First-principles data

## clean (110) surface of tungsten, reaction C5HF6O2* + H2O → Hhfac + OH* at a full inhibitor layer of hexafluoroacetylacetone (enol) (bound by Hhfac → C5HO2F6* + ½ H2; 2.0 per nm²), 1.48 nm² supercell, gas pressure 10 Pa
transition-state theory on optB88-vdW//r2SCAN+rVV10 results
remark: r2SCAN+rVV10 missed its lab check on layers' densities and losses
activation energy for reaction out of the adsorbed state from the Arrhenius equation at 250 °C: 0.53 eV
decadic logarithm of the rate coefficient in s⁻¹ for reaction out of the adsorbed state at 250 °C: 7.2
log10(k_−1/s⁻¹) for the reverse step at 250 °C: 12.0
Arrhenius desorption energy E_des of the gaseous product, T = 250 °C: 3.21 eV
log10 k in s⁻¹ for the product desorption step at 250 °C: -10.7
lg of the reactive collision probability at the surface at 250 °C: -22.7

## GaSb, C at the Sb position (C(Sb)), 1×10²⁰ cm⁻³ of defects in the -1 charge state, neglecting phonon-carrier scattering
PBEsol (partly with r2SCAN force constants) + T-matrix and Boltzmann transport results
remark: the same calculation in r2SCAN missed its lab check on dopants that give free carriers; the defect's scattering is probably a little low; the host's gap nearly or wholly closes in this functional
lattice thermal conductivity at room temperature with defect scattering from force-constant changes only: 20.6 W m⁻¹ K⁻¹